| Compound | Symmetry | System | Functional | Result |
|---|---|---|---|---|
| C14 SrMg2 | P63/mmc | - | DFT-r2SCAN | calculated density 2.40 g/cm³; E_compound − E_competing phases -40 meV atom⁻¹; atomisation energy per atom 1.85 eV per atom; electronic density of states at the Fermi level N(EF) 0.67 per eV per atom |
| BaThBr6 | C2/c | - | DFT-HSE06 | calculated band gap Eg 4.9 eV |
| Be3O2F2 | P-4m2 | - | r2SCAN+rVV10 | calculated density 2.93 g/cm³; E_compound − E_competing phases 47 meV atom⁻¹; atomisation energy per atom 5.92 eV per atom |
| CaCdSi2O4(OH)4 | P1 | - | DFT-PBEsol | calculated minimum direct band gap 3.87 eV |
| MnScO2F | Cc | - | BEEF-vdW | V/N 13 A^3/atom |
| Cs2TiO3 | Cmcm | - | DFT-r2SCAN | r2SCAN electronic dielectric constant 3.53 |
| Cs2CrO4 | C2/m | - | DFT-r2SCAN | mass of O2 liberated in step 1 per unit mass of starting material 3.5 % |
| LuAcWO6 | P-31c | - | DFT-r2SCAN | calculated band gap Eg 3.5 eV |
| TiHg | P4/mmm | - | DFT-r2SCAN | total magnetic moment per atom 0.0 Bohr magnetons per atom |
| cubic double perovskite Sr2NiIrO6 | - | - | DFT-PBE | ΔHf -1.6 eV per atom |
| CaGa2Te4 | I-4 | - | r2SCAN+rVV10 | total magnetic moment per atom 0.0 Bohr magnetons per atom |
| K2LiCuF6 | Fm-3m | - | DFT-r2SCAN | calculated band gap Eg 2.0 eV |
| NaNbN2 | R-3m | - | DFT-r2SCAN | ΔHf -1.0 eV per atom |
| KCr5Te4Se4 | C2/m | - | DFT-r2SCAN | V/N 25 A^3/atom |
| K3Cr2AgAs4 | C2/m | - | DFT-r2SCAN | total magnetic moment per atom 0.0 Bohr magnetons per atom |
| Li2MnGeO4 | Pmn21 | - | DFT-HSE06 | calculated minimum direct band gap 3.95 eV |
| Mn2TlAsTe | P4/nmm | - | r2SCAN+rVV10 | calculated density 6.74 g/cm³; atomisation energy per atom 3.36 eV per atom; electronic density of states at the Fermi level N(EF) 0.20 per eV per atom |
| Ba2Fe6O11 | R3 | - | PBE+U | total magnetic moment per atom 0.0 Bohr magnetons per atom |
| NiCoFe4O8 | R3m | - | r2SCAN+U | ΔHf -1.5 eV per atom |
| IrBrF5 | P-1 | element: Ir | PBEsol+U+V | mean Hubbard parameter U from linear-response calculations 4.72 eV; mean extended Hubbard parameter V for metal–ligand pairs (linear response) 1.21 eV; fraction of d character at the top of the valence band in PBEsol+U+V 19 % |
| MgZrSe2 | P63/mmc | - | DFT-r2SCAN | incompressibility 90 GPa |
| CrIr | P4/mmm | - | DFT-PBE | maximum on-site magnetic moment 2.45 μ_B; Js 0.00 T; absolute spin polarisation at the Fermi level 0.0 %; energy by which FM order is favored over the best competing order -31 meV per magnetic atom |
| ZrOSe | P-6m2 | - | HSE06+D3 | calculated band gap Eg 0.7 eV |
| Cs2AgI7 | I4/mmm | - | DFT-PBEsol | ΔHf -0.7 eV per atom |
| LaSmAsTe | P21/m | - | DFT-PBE | V/N 30 A^3/atom |
| Li6MgSn2 | P-3m1 | - | DFT-r2SCAN | V/N 18 A^3/atom |
| Fe5Ti3O12 | P1 | - | r2SCAN+U | calculated band gap Eg 1.0 eV |
| KTh2SbSe3 | Cc | - | r2SCAN+rVV10 | calculated density 7.42 g/cm³; E_compound − E_competing phases 108 meV atom⁻¹; atomisation energy per atom 5.12 eV per atom |
| Cr3OsO6(OH)2 | C2/m | - | DFT-r2SCAN | calculated band gap Eg 0.5 eV |
| LiAgTe2F10 | P2/c | - | r2SCAN+D4 | V/N 15 A^3/atom |
| Li2CO3 | Cc | - | DFT-r2SCAN | G-modulus 14.2 GPa; Young's modulus of elasticity 38 GPa |
| Cs2KScBr6 | I4/m | - | r2SCAN+rVV10 | calculated density 3.76 g/cm³; atomisation energy per atom 3.61 eV per atom |